Computed values

We ran r2SCAN meta-GGA on orthorhombic CoNi3Si4 (space group Pmc21, orthorhombic) (+0.8% equibiaxial strain in (001)) and found that its electronic density of states near the Fermi level (within about 0.4 eV) is 0.286 states/eV per atom.

We ran RPBE on orthorhombic In2O3 (space group Pnma, orthorhombic) (remark: doubtful: it includes the strain energy of another functional's geometry) and found that its E − E(Pbcn) is 191.1 meV/atom.